Computed values

* Rb2NaMnO4 (space group P21/m), (010) surface, ending in O over Rb2NaMnO2, from the bulk band edges: HSE06 electron affinity (EA) 2.17 eV
* Rb$_{2}$SrCr$_{2}$O$_{8}$ (01$\bar{1}$2) surface (space group R$\bar{3}$m, rhombohedral), outermost layer O, subsurface Rb, from the bulk band edges: HSE06 electron affinity (EA) 3.33 eV
* yttrium oxyfluoride (201) surface (space group Pnma, orthorhombic), outermost layer OF, subsurface O, from the bulk band edges: HSE06 electron affinity (EA) 0.42 eV
* lanthanum oxyselenide (0001) surface (space group P$\bar{3}$m1, trigonal), outermost layer O, subsurface La, from the bulk band edges: r2SCAN electron affinity (EA) 1.82 eV
* X1-yttrium orthosilicate (100) surface, outermost layer O, subsurface YO, from the bulk band edges: HSE06 electron affinity (EA) 0.41 eV
* Ba(OH)Br (space group Pnma), (001) surface, ending in Br over BaH, from the bulk band edges: r2SCAN electron affinity (EA) 1.34 eV
* LaAuO$_{3}$ (110) surface (space group Pbcm, orthorhombic), outermost layer 2 O, subsurface La, from the bulk band edges: HSE06 electron affinity (EA) 2.12 eV
* monoclinic zinc diphosphide (001) surface, outermost layer P, subsurface P and ZnP, from the bulk band edges: r2SCAN electron affinity (EA) 4.27 eV
* PrAl3(BO3)4 (space group C2/c), (10-2) surface, ending in O (out of 3 O) over half a plane of B4O6, 2 O (out of 3 O) and PrAl3, from the bulk band edges: HSE06 (remark: 4f levels left out) electron affinity (EA) 2.23 eV
* LaIr$_{3}$Si$_{7}$ (11$\bar{2}$3) surface (space group R$\bar{3}$c, rhombohedral), outermost layer La, subsurface Si, from the bulk band edges: HSE06 electron affinity (EA) 2.58 eV
* Sm3MnGaS7 (space group P63), (10-10) surface, ending in half a plane of Mn over 2 S, from the bulk band edges: r2SCAN (remark: 4f levels left out) electron affinity (EA) 3.12 eV
* Sr$_{2}$AgAuO$_{4}$ (010) surface (space group C2/m, monoclinic), outermost layer AgAuO$_{2}$, subsurface O, from the bulk band edges: HSE06 electron affinity (EA) 3.99 eV